BN (space group Imm2, No. 44) was studied in r²SCAN, where its total magnetic moment per atom equals 0.0 μB/atom.
TlAgOF2 (space group Cmcm) was studied in r²SCAN, where its total magnetic moment per atom equals 0.0 μB/atom.
Within HSE06, HfMoO4(TeO3) (space group P2_1/m, No. 11) is found to have a calculated min. direct gap of 5.21 eV.
Within r2SCAN+rVV10, Ba4Fe2S4I5 (space group I4/m, No. 87) is found to have a spin polarisation of the current along its most favourable direction of 0.0 %, a largest altermagnetic band splitting of 0.00 eV and a mean altermagnetic spin-splitting energy ⟨ΔE⟩ of 0.000 eV.
Within r2SCAN+U+rVV10, MnInCl3 (space group Pm-3m, No. 221) is found to have a mean atomic volume of 25 A^3/atom.
Within r²SCAN, Th(PO4)F (space group Pnma) is found to have an energy above the convex hull of competing phases of -38 meV per atom.
NaCu2P (space group Cmcm) was studied in r2SCAN, with faces that PET-OMat relaxed and DFT didn't, where its energy of formation for a particle size of 5 nm, from surface slabs optimised solely by an ML potential equals -0.226 eV/atom.
Within HSE06, Cs2HgPb (space group Cmcm) is found to have a calculated electronic band gap of 0.7 eV.
Li2CoO3 (space group C2/m, No. 12) (double counting: following, kelvin: 600) was studied in PBEsol+DMFT at 600 K, where its share of the density of states projected onto magnetic ions at the poorer edge of that gap equals 0.0 %.
Within r2SCAN+U, La2CoRuO6 (space group R-3) is found to have a formation enthalpy of -2.6 eV/atom.
Within HSE06, NaLiCuSb (space group F-43m, No. 216) is found to have a calculated electronic band gap of 1.1 eV.
Within r²SCAN, Ti3Rh (space group Pm-3n) (remark: the magnetic order is undecided) is found to have a largest local moment of 0.37 μB, a magnetization of 0.08 T, a modulus of the electron spin polarization P(EF) of 4 % and a lowest energy among non-FM spin configurations, referenced to FM of -2.6 meV per magnetic atom.